Computed values

Ni1 S1 Sb1 [P2₁3] by LDA => density of states within about 0.4 eV of the Fermi level 0.476 states/eV per atom
Mo3 Re1 S5 Se3 [Pm] by LDA => density of states within about 0.4 eV of the Fermi level 0.251 states/eV per atom
Al8 Ru1 Ta1 Ti2 [Amm2], neutral tantalum-on-titanium antisite defect (Ta_Ti) (site 2 of 2), supercell of 36 atoms by PBE => density of states within about 0.4 eV of the Fermi level 0.507 states/eV per atom
Ti2HfCN2 [I4/mmm], V substituting for Ti, 1 in 10 by r2SCAN => density of states within about 0.4 eV of the Fermi level 0.340 states/eV per atom, spin polarisation near the Fermi level 0.49 %, net spin moment of the cell 1.395 μB, largest spin moment on one atom 1.695 μB
Mo4Al2CN [P-3m1], Zn substituting for Al, 25% Zn by PBEsol => density of states within about 0.4 eV of the Fermi level 0.703 states/eV per atom
Ba1 Ge5 [Imma] by rSCAN => density of states within about 0.4 eV of the Fermi level 0.250 states/eV per atom
Nb2 Se3 Te1 [P3m1], biaxially strained by +1% in the (0001) plane by r²SCAN+rVV10 (remark: doubtful) => density of states within about 0.4 eV of the Fermi level 0.702 states/eV per atom
C5 Ta2 Zr3 [R3̄m] by r2SCAN => density of states within about 0.4 eV of the Fermi level 0.247 states/eV per atom
Ca1 Cd1 Zn1 [Ima2], gold replacing cadmium (Au_Cd), 12.5% Au doping by PBE => density of states within about 0.4 eV of the Fermi level 0.568 states/eV per atom
Al4 Co1 Ni1 Pt2 [Amm2], neutral cobalt-on-aluminum antisite defect (Co_Al) (site 1 of 2), biaxial ε_∥ = +1.5%, (001) plane in the ordered lattice's basis, cell size 32 atoms by PBEsol => density of states within about 0.4 eV of the Fermi level 0.567 states/eV per atom, spin polarisation near the Fermi level -17.17 %, net spin moment of the cell 3.086 μB, largest spin moment on one atom 1.401 μB
Hf1 Se2 Te2 Ti1 [P2/m], bromine replacing selenium (Br_Se), substitution level 1/8 by optB88-vdW => density of states within about 0.4 eV of the Fermi level 0.334 states/eV per atom
Mo1 Pt4 Si6 Ta1 [Pm], arsenic replacing silicon (As_Si) (site 3 of 6), substitution level 1/12 by PBE => density of states within about 0.4 eV of the Fermi level 0.244 states/eV per atom